Simulation summary

Cd5STe4 (space group R3m), uniaxially strained by -0.8% along [11-20] by PET-OMat-S (machine-learned potential) => strain energy E_s 0.274 meV/atom, axial stress under uniaxial loading (tensile positive) -0.314 GPa
B2NP (space group R3m) by DFT-PBE => formation enthalpy -0.3 eV atom⁻¹
MgTe (space group F-43m), at 3 GPa by PBE0@PBE => calculated lowest direct band-gap energy E_dir 4.114 eV [lab value: MgTe (zincblende, F-43m) at ambient pressure: band gap = 3.4 eV (direct, low temperature)]
AlGaP2 (space group P-4m2), +1.5% (001) biaxial strain by rSCAN => cell volume per atom 21 Å^3/atom
Ba2LaSbO6 (space group R-3) by DFT (r2SCAN) (remark: doubtful) => directional harmonic mean hole mass ⟨1/m_h*⟩⁻¹ 7.073 m₀
GeYSb3Te7 (space group P3m1) by HSE06@PBE => calculated E_g 0.6 eV
BiSb3Se2Te4 (space group Cm), uniaxially strained by +1.5% along [010] by rev-vdW-DF2 => cell volume per atom 32 Å^3/atom
2H delafossite AgAlO2, +1.5% (0001) biaxial strain by PBE+D3(BJ) (remark: doubtful) => directional harmonic mean hole mass ⟨1/m_h*⟩⁻¹ 2.411 m₀
cubic ClCsO4 (space group F-43m) by DFT-PBE (remark: doubtful) => lowest zone-center optical phonon frequency (negative if imaginary) 22.84 1/cm
HfSi8Ti2Zr (space group Amm2), +1% (001) biaxial strain by AM05 => D(E) averaged from about 0.4 eV below to about 0.4 eV above E_F 0.283 states/eV per atom
Hf2O8SnZr (space group P1), +2.4% strain along [001], no Poisson relaxation by HSE06@PBE => calculated lowest direct band-gap energy E_dir 5.279 eV
A15 GeV3 (space group Pm-3n), fixed V3Si cell by DFT-PBEsol => D(E) averaged from about 0.2 eV below to about 0.2 eV above E_F 1.519 states/eV per atom, largest atomic spin magnetic moment 0.000 μB